formula & space group & theory & result & expt. \\
\hline
Cu$_3$SbSe$_4$ & I$\bar{4}$2m & HSEsol & theoretical minimum direct band gap 0.21 eV & band gap = 0.31 eV (298 K) \\
spinel CuRh2S4 & Fd-3m & LDA & enthalpy of formation -0.6 eV per atom & - \\